Simulation summary

With HSE06, we obtain for an N vacancy near the interface of SiO2 on Si3N4 (3.1 Å into the amorphous Si3N4 from interface 1, at a site bonded to 3 Si) (remark: one site in one model; the glass itself may hold the carrier; not converged with the cell's size; this method missed its lab check) a Franck–Condon (vertical) transition level from charge -3 to -4, above E_v of a-Si₃N₄ of 4.88 eV, an ionic relaxation energy in charge state -4 after a vertical transition from charge state -3 of 0.79 eV, a Franck–Condon (vertical) transition level from charge -4 to -3, above E_v of a-Si₃N₄ of 3.30 eV, an ionic relaxation energy in charge state -3 after a vertical transition from charge state -4 of 0.80 eV and a total mass-weighted displacement, -3/-4 of 3.3 amu^½ Å.